Computed values

* NaBi3O6 [R3]: r2SCANh magnetic moment 0.00 μB/atom
* rhombohedral Zr$_{5}$Sc$_{4}$ (01-12) [No. 166]: r2SCAN work function 3.56 eV
* AgAuInAlTe4 [I-4]: HSE06 calculated least direct gap 1.05 eV
* LiMg4InSi [P4/mmm]: r2SCAN width of the hyperbolic range of photon energy 0.00 eV, chroma C* 9, lightness L* 82, redness a* 1, yellowness b* -9, least plasma energy over polarisations 1.88 eV
* tetragonal VInBa$_{2}$O$_{6}$ [No. 99]: r2SCAN+rVV10 bulk modulus 138 GPa
* zavaritskite (BiOF) [P4/nmm]: r2SCAN magnetic moment 0.00 μB/atom
* tetragonal GaCuSi$_{2}$P$_{4}$ [No. 121]: HSE06+D3 formation energy -0.30 eV/atom
* orthorhombic VAuCuCsTe$_{4}$ [No. 33]: r2SCAN+rVV10 density 6.29 g/cm³, energy above competing phases 30 meV/atom, cohesive energy 3.46 eV/atom
* tetragonal IrOsZr$_{2}$Sb$_{2}$ [No. 115]: r2SCAN bulk modulus 159 GPa
* Pt2PI [P-4m2], (001) surface: r2SCAN work function 5.15 eV
* orthorhombic PdK$_{4}$ [No. 63]: r2SCAN+rVV10 magnetic moment 0.00 μB/atom
* tetragonal NbSiSb (001) [No. 129]: r2SCAN surface energy 0.88 J/m2
* cubic Bi$_{3}$Sr$_{4}$Te (211) [No. 229]: r2SCAN+rVV10 surface energy 0.37 J/m2
* monoclinic Po$_{3}$Se$_{4}$ [No. 15]: r2SCAN+rVV10 shear modulus 13 GPa, Young's modulus 34 GPa
* triclinic SnTiF$_{6}$ [No. 1]: r2SCAN, of the electrons alone, at long wavelengths birefringence 0.093, refractive index 1.721
* orthorhombic RuGe [No. 62]: r2SCAN bulk modulus 201 GPa
* cubic Tl$_{3}$Hg (111) [No. 221]: r2SCAN work function 3.64 eV
* tetragonal BeCaBCN [No. 127]: r2SCAN density 2.71 g/cm³, cohesive energy 5.73 eV/atom
* monoclinic CuCaLiSiS$_{4}$ [No. 7]: r2SCAN electronic permittivity 5.00, lowest optical vibration at Γ 64 cm⁻¹, highest vibration at Γ, with the longitudinal shift 566 cm⁻¹
* monoclinic Bi$_{6}$SnSb$_{2}$Se [No. 5]: r2SCAN+rVV10 density 8.64 g/cm³, cohesive energy 2.75 eV/atom, states at Fermi level 0.03 per eV per atom
* rhombohedral BiMgLi$_{3}$Se [No. 160], donors: 10, acceptors: 10, bias: 0.3: HSE06 with spin-orbit coupling calculated excess of its least direct gap over that gap 0.09 eV, density-of-states mass of the n side's electrons 0.80 mₑ
* SnBi [R3m]: HSE06 formation energy 0.05 eV/atom
* monoclinic silicon(IV) oxide [No. 4], temperature: 300: Boltzmann equation in r2SCAN mean width of the phonons, as a share of their frequency, in r2SCAN at 300 K 10.0 %
* orthorhombic TaCuAg$_{2}$S$_{4}$ [No. 31]: r2SCAN+rVV10 volume 21.2 Å³/atom